compound & space group & theory & remark & total magnetic moment per atom [μ_B/atom] \\
\hline
hexagonal AuLaGe & P6₃/mmc, hexagonal & PBE & - & 0.00 \\
LiAs & P21/c & r²SCAN & - & 0.00 \\
rhombohedral VNbTh₂N₆ & R3, rhombohedral & r²SCAN & - & 0.00 \\
monoclinic Mg₂ScO₅B & Cm, monoclinic & r²SCAN & - & 0.00 \\
tetragonal NiHfP & I4₁md, tetragonal & r²SCAN & - & 0.00 \\
trigonal CoLiCs₂Cl₆ & P3̄m1, trigonal & r2SCAN+rVV10 & - & 0.00 \\
orthorhombic NiFeMnAs & Cmcm, orthorhombic & r²SCAN & the magnetic order is undecided & 0.00 \\
orthorhombic CuLiRb₂Cl₆ & Pnnm, orthorhombic & r2SCAN+rVV10 & - & 0.00 \\